Computed values

Crystal; Space group; System; Method; Remark; Electron affinity [eV]; experiment
Ag2Se; P212121; (001) surface, 15.4 Å film; hybrid DFT (HSE06); -; 5.2; -
ordered GaTe0.5S0.5; -; 2D form; DFT-PBE; doubtful; 4.0; -
hexagonal S2ScTl; P63/mmc, hexagonal; (11-20) surface, 9.5 Å thick; DFT (r2SCAN); -; 2.7; -
ecandrewsite (zinc metatitanate); -; (0001) surface, 9.2 Å thick; DFT-PBEsol; -; 3.3; -
CdHg2STe2; P3m1; (11-20) surface, 6.8 Å film; DFT-PBE; -; 4.2; -
4H-gallium(II) selenide; -; 2D form, 1-layer slab; HSE06@PBE; -; 3.4; GaSe (phase not stated): electron affinity = 3.35 eV
trigonal ordered Cd0.5Zn0.5Se; P3m1, trigonal; (11-20) surface, 8.3 Å thick; PW91; -; 4.1; -
rhombohedral GaInPSb; R3m, rhombohedral; (11-20) surface, 4.3 Å thick; DFT-PBEsol; -; 3.6; -